Simulation summary

According to HSE06 hybrid DFT, In replacing Hf near the interface of an amorphous HfO2 layer on amorphous In3GaZn2O8 (within a-HfO2, 1.2 Å beyond interface 2, first shell of 6 O) (remark: one site in one model; involves a charge at which the stack's own anions bond to each other; this method missed its lab check) has an effective correlation energy U (charge 0) of -0.58 eV.
According to transition-state theory on HSE06-D3(BJ)//r²SCAN+rVV10, the reaction CBr4(g) → CBr3* + Br* (dissociative adsorption; CBr3 goes to the P atom and Br to the In atom) at two bonded surface atoms (bare In and bare P) on clean (2×2)-reconstructed InP(111)A surface (surface cell area 1.80 nm²) (remark: r2SCAN+rVV10 missed its lab check on barriers; a spin crossing wasn't calculated) has a log10 of the rate of crossing the barrier in s⁻¹ (from the gas at 1 Torr, per free site, 400 °C) of 2.1, a log10 of the rate of crossing the barrier in s⁻¹ (from the gas at 1 Torr, per free site, 550 °C) of 2.1, a log10 of the rate of crossing the barrier in s⁻¹ (from the gas at 1 Torr, per free site, 700 °C) of 2.1, a log10 of the rate constant of crossing the barrier in s⁻¹ (from the adsorbed state, 400 °C) of 8.6, a log10 of the rate constant of crossing the barrier in s⁻¹ (from the adsorbed state, 550 °C) of 9.4 and a log10 of the rate constant of crossing the barrier in s⁻¹ (from the adsorbed state, 700 °C) of 10.0.
At the PBEsol on HSE06 geometries level, a Zn–N defect pair (Zn_Sn–N_O) in rutile SnO2 (space group P42/mnm) (charge -2, spin 1/2, about C2v symmetry, nucleus: O with 2 Sn at 1.98 to 2.00 Å and 1 Zn at 2.14 Å, 2.95 Å from the atom with the most spin, mean of 4 alike) shows an isotropic ¹⁷O hyperfine coupling a of -0.75 MHz, an axial ¹⁷O hyperfine coupling b (A∥ = a + 2b) of -2.16 MHz and a net spin on the atom (in its Voronoi cell) of 0.011 electrons.
According to harmonic transition-state theory on optB88-vdW//rev-vdW-DF2, *CH3OH → *CH3O + *H on CO*-precovered Mo(110), 12.5 CO* nm⁻² (1.12 nm² surface supercell) (remark: the same calculation in rev-vdW-DF2 missed its lab check on clean surfaces' barriers; any barrier to entering the layer is left out) has a log10 of the reaction probability per collision from the gas (300 °C, if the layer doesn't block it) of -5.9.
At the r²SCAN+rVV10 level, polar orthorhombic (Pca21) HfO2 with Y on 6.25% of the cation sites and compensating vacancies on 1.56% of the O sites ((111) film at +3% biaxial strain, one quasi-random Hf30Y2O63 cell, uniform polarization reversal through the tetragonal structure) (remark: not checked against measurements; the tetragonal structure is no minimum here, so the path may pass by others) shows a switching barrier of 34.5 meV per formula unit, an energy of the reversed state relative to the start, with the dopants left in place of 13.1 meV per formula unit, a spontaneous polarization (half the charge switched along c) of 38.7 μC/cm² and a spontaneous polarization (normal to the film) of 21.8 μC/cm².
According to r2SCAN meta-GGA, GaAlAs2 in the P-4m2 structure with 1.56% substitution of As by S (3.4×10²⁰ cm⁻³) (ordered alloy, periodically repeated neutral dopants, lattice constants fixed at the undoped r2SCAN values) (remark: the same calculation in HSE06 missed its lab check) has a change from spin-orbit coupling in the optical effective mass (undoped host with as many electrons in rigid bands) of 0.0 %.
According to DFT (PBEsol), a kink in the step along [1-11] on the (110) surface of NiAl (space group Pm-3m) (unreconstructed, from the vicinal (10 7 -2) surface with kinks 11.6 Å apart and terraces 8.5 Å wide, the sort of kink that has 0.5 more Al atoms than the crystal and its terraces would have, for the Al atom with 7 neighbours within 2.98 Å) has an outward displacement from the bulk site (normal to the vicinal surface) of -0.12 Å and a mean change in its bond lengths from the bulk of -2.1 %.
At the rev-vdW-DF2 level, atomic I adsorbed on Si-terminated MnP-type RhSi(011) (axes b < a < c) precovered with 12.6 Si per nm² (1.58 nm² surface supercell) (remark: this method missed its lab check on clean surfaces; the search may have missed a lower arrangement of the layer) shows an adsorption energy (negative if bound) of -2.56 eV and a change in adsorption energy from the clean surface (positive if weaker) of 0.01 eV.
According to r²SCAN ΔSCF, the O atom (of those within 4 Å) whose 1s level changes most at an O vacancy (charge 0) in a-InGaZnO (In:Ga:Zn = 1:3:2) (remark: not checked against measurements; a learned potential made the glass; some sites include a lasting rearrangement of the glass) has a core-level O 1s binding-energy shift (relative to its element's mean in the defect-free film, mean over 32 sites) of 0.09 eV, a core-level O 1s binding-energy shift (relative to its element's mean in the defect-free film, lowest of 32 sites) of -0.82 eV, a core-level O 1s binding-energy shift (relative to its element's mean in the defect-free film, highest of 32 sites) of 0.90 eV, a scatter (1σ) of the core-level O 1s binding-energy shift (over 32 sites) of 0.42 eV, a core-level O 1s binding-energy shift (relative to its element's mean in the defect-free film, mean over the 10 sites where it's bonded to 2 Ga and 1 Zn) of 0.01 eV and a core-level O 1s binding-energy shift (relative to its element's mean in the defect-free film, mean over the 5 sites where it's bonded to 1 Ga and 3 Zn) of -0.22 eV.
At the r2SCAN meta-GGA level, interstitial Cl (Cl_i) in Ti (space group P63/mmc) (ground-state configuration, Cl adjacent to 6 Ti) (remark: rough, from a coarse k-mesh) shows a relaxation volume of 19.1 Å³.
According to harmonic transition-state theory on RPBE//rev-vdW-DF2, the reaction RuO(cymene)* → RuO* + cymene* on Ru(10-15) (cymene: p-cymene) has a log10 of the backward rate constant in s⁻¹ (300 °C, per site at unit coverages) of 8.8.
According to HSE06 hybrid DFT, a H–C defect pair (H_i–C_O) in sapphire (Al2O3) (overall spin moment 0 μB when the defect charge is +1, 1 μB when it is 0) (remark: a lower electronic state was found; such energies were too low in their lab check) has a vertical emission energy if radiative (electron capture at charge +1) of 0.73 eV, a vertical photoionization energy (electron release from charge 0) of 7.44 eV, a vertical emission energy if radiative (hole capture at charge 0) of 0.67 eV and a vertical photoionization energy (hole release from charge +1) of 7.39 eV.
At the HSE06 hybrid DFT level, a Sc–F defect pair (Sc_Hf–F_O) in monoclinic HfO2 (charge -1, spin 1/2, on the O site with 3 Hf at a mean 2.08 Å, about C1 symmetry, nucleus: Hf with 7 O at 2.04 to 2.26 Å, 5.67 Å from the atom with the most spin) (remark: hardly checked against measurements for such a metal; the orbital term is left out, and may be large; the isotropic part lacks core polarization) shows a principal ¹⁷⁷Hf hyperfine value (smallest in size) of 17.0 MHz, a principal ¹⁷⁷Hf hyperfine value (middle in size) of 18.0 MHz and a principal ¹⁷⁷Hf hyperfine value (largest in size) of 18.5 MHz.
According to HSE06 ΔSCF on r²SCAN+rVV10 geometries, an N atom (in C2H8N, which has no bond to the surface; bonded to 2 H and 2 C; donating 2 H bonds to O) of reacted HNMe2 (turned into C2H8N (with H from the slab, with no bond to the surface)) on α-quartz-type SiO2(10-10) with a vicinal silanol density of 7.6 per nm² (adsorbed at a surface density of 0.76 × 10¹⁴ per cm²) (remark: not checked against measurements; other products may be lower) has a core-level N 1s binding-energy shift (relative to N bonded to H and 2 C in gaseous HNMe2) of 2.29 eV.
At the r²SCAN ΔSCF on r²SCAN+rVV10 geometries level, a surface Zn atom (bonded to 4 O; 1.3 Å below the adsorbate-free surface's top heavy atom; one of 2 alike) beside intact adsorbed BF3 on ZnO(0001) (wurtzite, hydroxylated, 5.6 bridging OH/nm²) (adsorbed at a surface density of 0.92 × 10¹⁴ per cm²) (remark: its lab check passed, but had no case like this; the slab has an unscreened polarization field; a bond of the surface opens) shows a final-state (screening) part of the Zn 2p3/2 shift (relative to the substrate's own line) of 0.26 eV.
At the HSEsol level, a H–La defect pair (H_i–La_Zr) in ZrSiO4 (space group I41/amd) (energetically preferred configuration in each charge state) (remark: not checked against measurements) shows a lowest principal value of the elastic dipole (positive if it expands the crystal) (charge 0) of 23.2 eV, a middle principal value of the elastic dipole (positive if it expands the crystal) (charge 0) of 26.0 eV and a highest principal value of the elastic dipole (positive if it expands the crystal) (charge 0) of 30.6 eV.
At the B3LYP-D4/C-PCM level, the first intermediate in the aqueous cleavage of the Si-O bond of Si(NH2)3-OSiH3 (a cluster model of silicon oxynitride) by HO2⁻ (keeping its O-O bond) (3 further explicit waters, etchant at 1 mol/L, associative path; at this point: adduct) shows a Si-O distance (bond to the leaving group) of 1.832 Å.
According to LAK on r²SCAN geometries, a Zn atom (bonded to 4 O; 3.63 Å from the defect) at an O vacancy (charge +2; the missing O was bonded to 2 In, 1 Ga and 1 Zn; nearest metals In at 2.3 Å, Zn at 2.5 Å, Ga at 2.8 Å, In at 2.8 Å and Ga at 3.0 Å) in a-InGaZnO (In:Ga:Zn = 1:1:2) (remark: such values missed their lab check; a learned potential made the glass) has a quadrupole coupling C_Q of ⁶⁷Zn of -16.9 MHz.
At the PBE0-D3(BJ)//ωB97X-D3(BJ) level, the reactant complex of the gas-phase oxidative addition RuCl2(CO)2 + H2O → RuH(OH)Cl2(CO)2 (singlet) (remark: not checked against measurements) shows an enthalpy at 298 K relative to the separated reactants of -104.8 kJ/mol.
According to HSE06 hybrid DFT, a H–N defect pair (H_i–N_O) in c-In2O3 (spin state with total moment 1 μB for defect charge +1 and 0 μB for defect charge 0, metastable form of the defect at charge 0) (remark: one charge is never the lowest (negative U); such energies were too low in their lab check) has a vertical photoionization energy (electron release from charge 0) of 2.02 eV.
According to LC-ωPBE-D3(BJ)/SMD//B3LYP-D4, the aqueous cleavage of the Si-O bond of SiH(SiH3)2-OH (a cluster model of silicon) by acid hydrolysis with H3O⁺ (3 added explicit waters, c(etchant) = 1 mol/L, along the associative path) (remark: this method missed its lab check; probably too high, as the hydronium must stay beside the bond) has a Gibbs energy barrier at 25 °C (largest rise from the reactants or any minimum reached first) of 54.6 kJ/mol and a log10 of the Eyring rate per bond in s⁻¹ (25 °C, 1 mol/L of etchant) of 3.2.
According to LAK on r²SCAN geometries, a Zn atom (bonded to 4 O; 2.47 Å from the defect) at an O vacancy (charge 0; the missing O was bonded to 2 In and 2 Zn; nearest metals In at 1.6 Å, Zn at 1.8 Å, In at 2.3 Å, Zn at 2.5 Å and Zn at 3.4 Å) in amorphous In-Ga-Zn oxide (In:Ga:Zn = 2:1:3) (remark: such values missed their lab check; a learned potential made the glass) has a quadrupole coupling C_Q of ⁶⁷Zn of 30.4 MHz.
At the PBEsol ΔSCF on r²SCAN+rVV10 geometries level, a C atom (in C2H3O2; bonded to 2 O and C) of reacted acetic acid (split into C2H3O2 (on Y) and H (on O)) on fluorinated bixbyite Y2O3(111) slab with 3.1 bridge-site F atoms per nm² of surface (adsorbed at a surface density of 0.52 × 10¹⁴ per cm²) (remark: not checked against measurements; other products may be lower; less sure, as electrons probably drifted into a level that the hole pulls down) shows a core-level C 1s binding-energy shift (relative to C bonded to 2 O and C in gaseous AcOH) of -1.78 eV.
According to LC-ωPBE-D3(BJ)/SMD//B3LYP-D4 with no outer waters, the aqueous conversion of [NbO(C10H13N2O8)(H2O)] (distorted pentagonal bipyramidal, singlet, ligand bound by 2 amine N and 3 carboxyl O, protonated at carboxyl O) to [Nb(C10H12N2O8)(OH)(H2O)] (square antiprismatic, singlet, ligand bound by 2 amine N and 4 carboxyl O) (balanced by liquid water; ligand, in any protonation state: ethylenediaminetetraacetate) (remark: not checked against measurements) has a standard Gibbs energy change at 25 °C of 7.1 kJ/mol.